the reactant complex of the gas-phase ligand exchange HfCl4 + SiH3N(CH3)2 → Hf(N(CH3)2)Cl3 + SiH3Cl, singlet by ωB97X-D3(BJ) => ΔS with respect to the free reactants at 298 K and 1 bar -179.9 J/(mol K), sum of Hirshfeld charges on the atoms of the first reactant -0.18 e
precursor complex for the gas-phase NbF5 + SiCl2 → Nb(SiCl2F)F4 insertion, calculated as a singlet by ωB97X-D3(BJ) => ΔS with respect to the free reactants at 298 K and 1 bar -157.4 J/(mol K), r_Nb–Cl (extra reactant–reactant bond) 2.47 Å, Mayer bond order of the extra niobium–chlorine bond connecting the two reactant fragments 0.69, sum of Hirshfeld charges on the atoms of the first reactant 0.00 e
an intermediate of the gas-phase silylation Rh(C2H4)2Cp + SiH4 → Rh(C2H4)2(SiH3) + CpH, singlet, whose only reacting bonds are the old Rh-C and the new Rh-Si by ωB97X-D3(BJ) => ΔS with respect to the free reactants at 298 K and 1 bar -141.8 J/(mol K), r_Rh–H (extra reactant–reactant bond) 1.53 Å, Mayer bond order of the extra rhodium–hydrogen bond connecting the two reactant fragments 0.77, sum of Hirshfeld charges on the atoms of the first reactant 0.15 e
product-complex minimum on the gas-phase potential energy surface for Si(CH3)3(OCH3) + HOSiH2OSiH2OH → Si(CH3)3(OSiH2OSiH2OH) + CH3OH, singlet; path: proton relay through the neighboring OH; second reactant: a molecular model of a pair of neighbouring silanols; surface modeled: silica by ωB97X-D3(BJ) => ΔS with respect to the free reactants at 298 K and 1 bar -183.5 J/(mol K), sum of Hirshfeld charges on the atoms of the first reactant 0.15 e